Computed values

formula; symmetry; case; theory; remark; result; measured
CoNi₃; I4/mmm; -; GAM; -; lowest ω_opt(Γ) (< 0 if imaginary) 218.5 cm⁻¹; -
FeGaMnNi; F4̄3m; -; HSE; doubtful; lowest ω_opt(Γ) (< 0 if imaginary) -206.0 cm⁻¹; -
BaLa2Hg3; P4/mmm; on the lattice of CaLa2Hg3; r²SCAN; -; lowest ω_opt(Γ) (< 0 if imaginary) 44.21 cm⁻¹; -
SO3; P21/c; -; HSE06+D3(BJ); -; lowest ω_opt(Γ) (< 0 if imaginary) 41.85 cm⁻¹; -
ordered LiTa₀.₅Nb₀.₅O₃; Amm2; -; GGA-PBEsol; -; "lowest ω_opt(Γ) (< 0 if imaginary) 66.32 cm⁻¹; average electronic part of the relative permittivity 3.342; mean κ_lat (T = 300 K) 4.571 W/(m·K); isotopically pure lattice thermal conductivity κ_pure at 300 K, averaged over x, y and z 4.612 W/(m·K); isotropically averaged refractive index n(λ → ∞) 1.828"; -
AuClO₂Sr₂; R3̄m; -; r²SCAN; -; "lowest ω_opt(Γ) (< 0 if imaginary) 54.68 cm⁻¹; mean κ_lat (T = 300 K) 3.554 W/(m·K); 300 K lattice thermal conductivity (LTC) transverse to the c axis 3.978 W/(m·K); lattice thermal conductivity in the c direction at 300 K 2.705 W/(m·K); isotopically pure lattice thermal conductivity κ_pure at 300 K, averaged over x, y and z 3.585 W/(m·K)"; -
CdPb₃Te₄; Pmmm; biaxial ε_∥ = +1%, (001) plane; GFN1-xTB (tight binding); -; lowest ω_opt(Γ) (< 0 if imaginary) 15.72 cm⁻¹; -
Co₂PdPtSi₂; P4mm; under uniaxial strain of +2.25% in the [110] direction; r²SCAN; -; lowest ω_opt(Γ) (< 0 if imaginary) 82.69 cm⁻¹; -
GaHg₃Sr; I4mm; under uniaxial strain of -1.5% in the [100] direction; GGA-PBEsol; -; lowest ω_opt(Γ) (< 0 if imaginary) 26.52 cm⁻¹; -
FeIn₂Mn; Fm3̄m; -; HSE; -; lowest ω_opt(Γ) (< 0 if imaginary) 102.2 cm⁻¹; -
ordered Mg₀.₂₅Hg₀.₇₅S₀.₅Te₀.₅; Amm2; at the lattice parameters of CdHg₃S₂Te₂; GGA-PBEsol; -; lowest ω_opt(Γ) (< 0 if imaginary) 15.72 cm⁻¹; -
CdCu6In; P-6m2; -; HSE; -; lowest ω_opt(Γ) (< 0 if imaginary) 69.14 cm⁻¹; -
Ag₂Ga₃Ta; P4mm; -; GGA-PBEsol; -; lowest ω_opt(Γ) (< 0 if imaginary) 20.53 cm⁻¹; -
HfLa₂MgO₆; R3̄; -; PET-OMAD-S+D3(BJ) (machine-learned potential); -; lowest ω_opt(Γ) (< 0 if imaginary) 79.03 cm⁻¹; -
Y2ScAl6; P6/mmm; -; PET-OMAD-S (machine-learned potential); -; lowest ω_opt(Γ) (< 0 if imaginary) 128.7 cm⁻¹; -
ZnS; P3m1; +2.4% biaxial strain in the (0001) plane; GGA-PBEsol; -; "lowest ω_opt(Γ) (< 0 if imaginary) 33.55 cm⁻¹; average electronic part of the relative permittivity 6.084; isotropically averaged refractive index n(λ → ∞) 2.466; n_e − n_o -0.026"; "unstrained ZnS (phase not stated): electronic permittivity 5, refractive index 2.356 (298 K); unstrained ZnS (wurtzite, P63mc): size of the birefringence 0.004 (single crystal, at 1400 nm)"
Cu₂IrMg; P4/mmm; -; GGA-PBEsol; -; lowest ω_opt(Γ) (< 0 if imaginary) 159.9 cm⁻¹; -
BiO₄V; C2/m; at the lattice parameters of InVO₄; HSE; -; lowest ω_opt(Γ) (< 0 if imaginary) -92.73 cm⁻¹; -
ScAlN2; P-4m2; -; GGA-PBEsol; -; "lowest ω_opt(Γ) (< 0 if imaginary) 268.6 cm⁻¹; mean κ_lat (T = 300 K) 83.45 W/(m·K); 300 K lattice thermal conductivity (LTC) transverse to the c axis 96.89 W/(m·K); lattice thermal conductivity in the c direction at 300 K 56.59 W/(m·K); isotopically pure lattice thermal conductivity κ_pure at 300 K, averaged over x, y and z 83.52 W/(m·K)"; -
Pb4GeSe3Te2; R3m; on the lattice of Pb4SnSe3Te2; HSE; -; lowest ω_opt(Γ) (< 0 if imaginary) -77.93 cm⁻¹; -
ordered Cd₀.₅Zn₀.₅GeBi₂; I4̄; -; MACE-MPA-0 (machine-learned potential); -; lowest ω_opt(Γ) (< 0 if imaginary) 13.96 cm⁻¹; -
ordered Mg₀.₅Cd₀.₅O; R3̄m; -; r2SCAN+D4; -; "lowest ω_opt(Γ) (< 0 if imaginary) 163.5 cm⁻¹; average electronic part of the relative permittivity 4.166; isotropically averaged refractive index n(λ → ∞) 2.041; n_e − n_o 0.035"; -
ordered ZrS₀.₅SeTe₀.₅; Cm; ε = -1.5% along [010], all other strain components zero; r2SCAN+D3(BJ); -; lowest ω_opt(Γ) (< 0 if imaginary) 65.53 cm⁻¹; -
AsBr₆Li₂Rb; R3̄; -; GGA-PBEsol; -; "lowest ω_opt(Γ) (< 0 if imaginary) 41.11 cm⁻¹; average electronic part of the relative permittivity 3.589; isotropically averaged refractive index n(λ → ∞) 1.895; n_e − n_o -0.282"; -
AcRbTe₂; P6₃/mmc; at the lattice parameters of CsAcTe₂; r²SCAN; -; "lowest ω_opt(Γ) (< 0 if imaginary) 17.95 cm⁻¹; average electronic part of the relative permittivity 4.857; isotropically averaged refractive index n(λ → ∞) 2.204; n_e − n_o -0.251"; -
C₃HfV₂; P3̄m1; -; GGA-PBEsol; -; "lowest ω_opt(Γ) (< 0 if imaginary) 140.8 cm⁻¹; phonon-induced electrical resistivity parallel to the basal plane at 300 K 66.62 μΩ·cm; c-axis resistivity due to electron-phonon scattering at 300 K 56.28 μΩ·cm; e-ph coupling constant 0.795; mean free path of electrons at 300 K 3.523 nm"; -
A15 V3Ge; Pm-3n; -1% uniaxial strain along [001]; GGA-PBEsol; -; lowest ω_opt(Γ) (< 0 if imaginary) 112.7 cm⁻¹; -
AgBiF₄; I4₁/amd; biaxial ε_∥ = +0.8%, (001) plane; HSE; -; lowest ω_opt(Γ) (< 0 if imaginary) -56.62 cm⁻¹; -
Hf₂MnRh; P4/mmm; under uniaxial strain of +0.8% in the [110] direction; GGA-PBEsol; -; lowest ω_opt(Γ) (< 0 if imaginary) 81.44 cm⁻¹; -
KNa2P; Pmmn; -; r²SCAN; -; lowest ω_opt(Γ) (< 0 if imaginary) 52.15 cm⁻¹; -
NaRhS₂; P3̄m1; ε = +2% along [112̄0], all other strain components zero; r²SCAN; -; "lowest ω_opt(Γ) (< 0 if imaginary) 124.1 cm⁻¹; average electronic part of the relative permittivity 9.616; isotropically averaged refractive index n(λ → ∞) 3.101"; -
AsSSe₂Zn; P1̄; at the lattice parameters of ZnPSe₂S; HSE06+D3(BJ); -; lowest ω_opt(Γ) (< 0 if imaginary) 48.99 cm⁻¹; -